Computed values

With r²SCAN, we obtain for Mg₂Cu₂In (P4/mbm, #127) a formation energy from the elements of -0.10 eV per atom. Calculations on La2CrO2Se2 (P-1) with r²SCAN yield a formation energy from the elements of -2.64 eV per atom. With r²SCAN, we obtain for La₂SiN₃ (Cmce, #64) an absorptive part of the interband relative permittivity at 3 eV of 2.9 and an absorptive part of the interband relative permittivity at 5 eV of 6.5. Calculations on CaZr2TeO8 (Cmmm) with r²SCAN yield a Pugh's ratio B/G of 2.11, a P-wave velocity VP of 7.58 km/s, a transverse acoustic velocity of 4.08 km/s, an average speed of sound of 4.56 km/s, a Debye characteristic temperature of 580 K and a minimum lattice thermal conductivity of 1.6 W/(m K).